crystal  space group  method  remark  Pugh's ratio B/G  speed of sound (longitudinal) [km s⁻¹]  transverse sound velocity [km s⁻¹]  average elastic wave velocity vm [km s⁻¹]  Debye temperature (ΘD) [K]  lower limit of lattice thermal conductivity [W/m·K]
Ga2Pd2SrY  No. 164  r2SCAN meta-GGA  metallic, and in good metals electrons carry most of the heat  3.17  3.89  1.83  2.06  218  0.53
Ge3V5  No. 193  r2SCAN meta-GGA  metallic, and in good metals electrons carry most of the heat  1.39  5.96  3.61  3.99  489  1.2